First-principles data

Compound & Space group & Theory & Result \\
\hline
Zr2CSb & P63/mmc & DFT (r2SCAN) & interband part of Im ε(ω) at a photon energy of 3 eV 11; interband part of Im ε(ω) at a photon energy of 5 eV 11 \\
BGeHf3 & No. 63 & DFT (r2SCAN) & interband part of Im ε(ω) at a photon energy of 3 eV 11; interband part of Im ε(ω) at a photon energy of 5 eV 9.4 \\
SrAg2Ga3 intermetallic & No. 63 & DFT (r2SCAN) & interband part of Im ε(ω) at a photon energy of 0.5 eV 29; interband part of Im ε(ω) at a photon energy of 0.75 eV 30; interband part of Im ε(ω) at a photon energy of 1 eV 35; interband part of Im ε(ω) at a photon energy of 1.25 eV 53; interband part of Im ε(ω) at a photon energy of 1.5 eV 38; interband part of Im ε(ω) at a photon energy of 2 eV 30 \\
yttrium gold germanide (Y3AuGe3) & No. 12 & DFT (r2SCAN) & interband part of Im ε(ω) at a photon energy of 0.5 eV 64; interband part of Im ε(ω) at a photon energy of 0.75 eV 49; interband part of Im ε(ω) at a photon energy of 1 eV 26; interband part of Im ε(ω) at a photon energy of 1.25 eV 17; interband part of Im ε(ω) at a photon energy of 1.5 eV 16; interband part of Im ε(ω) at a photon energy of 2 eV 17 \\
bismuth indium telluride (Bi2In2Te5) & No. 164 & r²SCAN+rVV10 & interband part of Im ε(ω) at a photon energy of 0.5 eV 44; interband part of Im ε(ω) at a photon energy of 0.75 eV 17; interband part of Im ε(ω) at a photon energy of 1 eV 27; interband part of Im ε(ω) at a photon energy of 1.25 eV 31; interband part of Im ε(ω) at a photon energy of 1.5 eV 39; interband part of Im ε(ω) at a photon energy of 2 eV 30 \\
Mo2Rh9Zn intermetallic & No. 123 & DFT (r2SCAN) & interband part of Im ε(ω) at a photon energy of 0.5 eV 68; interband part of Im ε(ω) at a photon energy of 0.75 eV 72; interband part of Im ε(ω) at a photon energy of 1 eV 80; interband part of Im ε(ω) at a photon energy of 1.25 eV 72; interband part of Im ε(ω) at a photon energy of 1.5 eV 61; interband part of Im ε(ω) at a photon energy of 2 eV 62 \\
Ba2AuZn intermetallic & No. 123 & DFT (r2SCAN) & interband part of Im ε(ω) at a photon energy of 0.5 eV 41; interband part of Im ε(ω) at a photon energy of 0.75 eV 16; interband part of Im ε(ω) at a photon energy of 1 eV 14; interband part of Im ε(ω) at a photon energy of 1.25 eV 15; interband part of Im ε(ω) at a photon energy of 1.5 eV 12; interband part of Im ε(ω) at a photon energy of 2 eV 6.2 \\
La6OP3S2 & No. 12 & r²SCAN+rVV10 & interband part of Im ε(ω) at a photon energy of 0.5 eV 23; interband part of Im ε(ω) at a photon energy of 0.75 eV 5.5; interband part of Im ε(ω) at a photon energy of 1 eV 2.1; interband part of Im ε(ω) at a photon energy of 1.25 eV 1.2; interband part of Im ε(ω) at a photon energy of 1.5 eV 0.80; interband part of Im ε(ω) at a photon energy of 2 eV 1.0 \\
Ba2PdAg3Bi4 intermetallic & No. 115 & r²SCAN+rVV10 & interband part of Im ε(ω) at a photon energy of 0.5 eV 60; interband part of Im ε(ω) at a photon energy of 0.75 eV 44; interband part of Im ε(ω) at a photon energy of 1 eV 24; interband part of Im ε(ω) at a photon energy of 1.25 eV 9.7; interband part of Im ε(ω) at a photon energy of 1.5 eV 6.8; interband part of Im ε(ω) at a photon energy of 2 eV 12 \\
AgHf4S8 & R-3m & DFT (r2SCAN) & interband part of Im ε(ω) at a photon energy of 0.5 eV 0.63; interband part of Im ε(ω) at a photon energy of 0.75 eV 0.24; interband part of Im ε(ω) at a photon energy of 1 eV 0.07; interband part of Im ε(ω) at a photon energy of 1.25 eV 0.07; interband part of Im ε(ω) at a photon energy of 1.5 eV 0.12; interband part of Im ε(ω) at a photon energy of 2 eV 0.29 \\
strontium gold antimonide (SrAu2Sb2) & No. 11 & r²SCAN+rVV10 & interband part of Im ε(ω) at a photon energy of 3 eV 15; interband part of Im ε(ω) at a photon energy of 5 eV 6.5 \\
AsLa2Si & No. 63 & r²SCAN+rVV10 & interband part of Im ε(ω) at a photon energy of 3 eV 12; interband part of Im ε(ω) at a photon energy of 5 eV 6.9 \\
CaAg2Ga3 intermetallic & No. 12 & DFT (r2SCAN) & interband part of Im ε(ω) at a photon energy of 0.5 eV 117; interband part of Im ε(ω) at a photon energy of 0.75 eV 75; interband part of Im ε(ω) at a photon energy of 1 eV 53; interband part of Im ε(ω) at a photon energy of 1.25 eV 35; interband part of Im ε(ω) at a photon energy of 1.5 eV 28; interband part of Im ε(ω) at a photon energy of 2 eV 20 \\
YPd2In intermetallic & No. 194 & DFT (r2SCAN) & interband part of Im ε(ω) at a photon energy of 3 eV 8.8; interband part of Im ε(ω) at a photon energy of 5 eV 7.1 \\
ZrMnFe intermetallic & No. 74 & DFT (r2SCAN) & interband part of Im ε(ω) at a photon energy of 0.5 eV 57; interband part of Im ε(ω) at a photon energy of 0.75 eV 43; interband part of Im ε(ω) at a photon energy of 1 eV 42; interband part of Im ε(ω) at a photon energy of 1.25 eV 30; interband part of Im ε(ω) at a photon energy of 1.5 eV 29; interband part of Im ε(ω) at a photon energy of 2 eV 28 \\
LaCuAsP & I4/mmm & DFT (r2SCAN) & interband part of Im ε(ω) at a photon energy of 0.5 eV 13; interband part of Im ε(ω) at a photon energy of 0.75 eV 19; interband part of Im ε(ω) at a photon energy of 1 eV 15; interband part of Im ε(ω) at a photon energy of 1.25 eV 9.6; interband part of Im ε(ω) at a photon energy of 1.5 eV 11; interband part of Im ε(ω) at a photon energy of 2 eV 11 \\
ScAg6Zn8 intermetallic & No. 148 & DFT (r2SCAN) & interband part of Im ε(ω) at a photon energy of 3 eV 10; interband part of Im ε(ω) at a photon energy of 5 eV 3.5 \\
Nb12CuSn3 intermetallic & No. 47 & DFT (r2SCAN) & interband part of Im ε(ω) at a photon energy of 0.5 eV 120; interband part of Im ε(ω) at a photon energy of 0.75 eV 74; interband part of Im ε(ω) at a photon energy of 1 eV 41; interband part of Im ε(ω) at a photon energy of 1.25 eV 35; interband part of Im ε(ω) at a photon energy of 1.5 eV 35; interband part of Im ε(ω) at a photon energy of 2 eV 26 \\
PtSn2 intermetallic & No. 14 & DFT (r2SCAN) & interband part of Im ε(ω) at a photon energy of 3 eV 18; interband part of Im ε(ω) at a photon energy of 5 eV 6.2 \\
yttrium copper selenide (Y5CuSe4) & No. 12 & DFT (r2SCAN) & interband part of Im ε(ω) at a photon energy of 3 eV 3.5; interband part of Im ε(ω) at a photon energy of 5 eV 6.0 \\
Ca2RuZn2 intermetallic & No. 71 & DFT (r2SCAN) & interband part of Im ε(ω) at a photon energy of 3 eV 9.0; interband part of Im ε(ω) at a photon energy of 5 eV 2.8 \\
Ca2RuAl3 intermetallic & No. 166 & DFT (r2SCAN) & interband part of Im ε(ω) at a photon energy of 0.5 eV 62; interband part of Im ε(ω) at a photon energy of 0.75 eV 35; interband part of Im ε(ω) at a photon energy of 1 eV 26; interband part of Im ε(ω) at a photon energy of 1.25 eV 22; interband part of Im ε(ω) at a photon energy of 1.5 eV 19; interband part of Im ε(ω) at a photon energy of 2 eV 19 \\
Zr4AuN2 & Cmcm & DFT (r2SCAN) & interband part of Im ε(ω) at a photon energy of 0.5 eV 53; interband part of Im ε(ω) at a photon energy of 0.75 eV 44; interband part of Im ε(ω) at a photon energy of 1 eV 40; interband part of Im ε(ω) at a photon energy of 1.25 eV 24; interband part of Im ε(ω) at a photon energy of 1.5 eV 22; interband part of Im ε(ω) at a photon energy of 2 eV 17 \\
strontium calcium bismuth fluoride (SrCaBiF2) & No. 107 & DFT (r2SCAN) & interband part of Im ε(ω) at a photon energy of 3 eV 0.23; interband part of Im ε(ω) at a photon energy of 5 eV 6.9 \\
MgPd5Ga intermetallic & No. 123 & DFT (r2SCAN) & interband part of Im ε(ω) at a photon energy of 3 eV 10; interband part of Im ε(ω) at a photon energy of 5 eV 4.6 \\
Hf4IrCu & Cmmm & DFT (r2SCAN) & interband part of Im ε(ω) at a photon energy of 3 eV 15; interband part of Im ε(ω) at a photon energy of 5 eV 11 \\
Ti2MoSi & P4/mmm & DFT (r2SCAN) & interband part of Im ε(ω) at a photon energy of 3 eV 25; interband part of Im ε(ω) at a photon energy of 5 eV 14 \\
Mg2Ag2Au3 intermetallic & No. 12 & DFT (r2SCAN) & interband part of Im ε(ω) at a photon energy of 3 eV 5.8; interband part of Im ε(ω) at a photon energy of 5 eV 3.7 \\
Ca5Zn6 & Cmmm & DFT (r2SCAN) & interband part of Im ε(ω) at a photon energy of 0.5 eV 72; interband part of Im ε(ω) at a photon energy of 0.75 eV 41; interband part of Im ε(ω) at a photon energy of 1 eV 26; interband part of Im ε(ω) at a photon energy of 1.25 eV 20; interband part of Im ε(ω) at a photon energy of 1.5 eV 15; interband part of Im ε(ω) at a photon energy of 2 eV 7.2 \\
ZrZn5 intermetallic & No. 191 & DFT (r2SCAN) & interband part of Im ε(ω) at a photon energy of 0.5 eV 49; interband part of Im ε(ω) at a photon energy of 0.75 eV 36; interband part of Im ε(ω) at a photon energy of 1 eV 30; interband part of Im ε(ω) at a photon energy of 1.25 eV 26; interband part of Im ε(ω) at a photon energy of 1.5 eV 23; interband part of Im ε(ω) at a photon energy of 2 eV 23 \\
MgPd3Al2 & P4/mmm & DFT (r2SCAN) & interband part of Im ε(ω) at a photon energy of 3 eV 5.9; interband part of Im ε(ω) at a photon energy of 5 eV 5.1 \\
La2Cu3AgSn4 & P-4m2 & DFT (r2SCAN) & interband part of Im ε(ω) at a photon energy of 0.5 eV 68; interband part of Im ε(ω) at a photon energy of 0.75 eV 31; interband part of Im ε(ω) at a photon energy of 1 eV 19; interband part of Im ε(ω) at a photon energy of 1.25 eV 19; interband part of Im ε(ω) at a photon energy of 1.5 eV 17; interband part of Im ε(ω) at a photon energy of 2 eV 19 \\